DFT results

## the gas-phase ligand exchange MoO2Cl2 + GeH4 → MoH(O)2Cl + GeH3Cl
ωB97X-D3(BJ) results
length of the newly formed Mo–H bond in the first product: 1.70 angstrom
MBO of the newly formed Mo–H bond in product 1: 0.93
charge on Mo in the first product from Hirshfeld population analysis: 0.86 e
d(Ge–Cl) of the new bond in the second product: 2.15 angstrom
Mayer bond index for the Ge-Cl bond formed in the second product: 1.01
charge on the germanium centre in the second product by Hirshfeld partitioning: 0.33 e

## the gas-phase protolysis MoH(NH2)Cp2 + NH3 → Mo(NH2)2Cp2 + H2
ωB97X-D3(BJ) results
length of the reacting Mo–H bond in the first reactant: 1.66 angstrom
MBO(Mo–H) for the reacting bond in the first reactant: 0.82
Mo partial charge in the first reactant (Hirshfeld scheme): 0.47 e
length of the reacting H–N bond in the second reactant: 1.01 angstrom
second-reactant Mayer bond order for the H–N bond that undergoes reaction: 1.00